First-principles data

the fourth transition state in the aqueous cleavage of the Ge-O bond of Ge(OH)3-OSiH3 (a cluster model of SiGe's oxide) by water, 6 further explicit waters, in pure water, associative path; at this point: Ge-O breaks | B3LYP-D4/C-PCM | length of the Ge–O bond to the leaving group: 2.368 Å | absolute value of the imaginary frequency: 82 cm^-1
third intermediate in the aqueous cleavage of the Ge-O bond of GeF3-OSi(OH)3 (a cluster model of a silicate of Ge) by H3PO4, 3 further explicit waters, etchant at 1 mol/L, associative path; at this point: adduct | B3LYP-D4/C-PCM | length of the Ge–O bond to the leaving group: 1.821 Å
second intermediate in the aqueous cleavage of the Ge-O bond of Ge(OH)3-OSiH3 (a cluster model of SiGe's oxide) by OH⁻, 4 further explicit waters, etchant at 1 mol/L, associative path; at this point: adduct | B3LYP-D4/C-PCM | length of the Ge–O bond to the leaving group: 1.913 Å
TS2 for aqueous Ge–O hydrolysis of Ge(OGeH3)2(OH)-OGeH3 (GeO2 cluster model) by H2O, 3 further explicit waters, in pure water, associative path; at this point: Ge-O breaks | B3LYP-D4/C-PCM | length of the Ge–O bond to the leaving group: 2.440 Å | absolute value of the imaginary frequency: 86 cm^-1
second intermediate in the aqueous cleavage of the Ge-O bond of Ge(OH)3-OSiH3 (a cluster model of SiGe's oxide) by acid hydrolysis with H3O⁺, 1 further explicit water, etchant at 1 mol/L, associative path; at this point: adduct | B3LYP-D4/C-PCM | length of the Ge–O bond to the leaving group: 1.950 Å
the first transition state in the aqueous cleavage of the Ge-O bond of Ge(GeH3)(OH)2-OGeH3 (a cluster model of germanium's native oxide) by water, 3 further explicit waters, in pure water, associative path; at this point: Ge-O forms and 2 H transfers | B3LYP-D4/C-PCM | length of the Ge–O bond to the leaving group: 1.880 Å | absolute value of the imaginary frequency: 640 cm^-1 | d(Ge–O) of the forming bond: 1.991 Å | angle between the forming bond and the leaving-group bond: 88 deg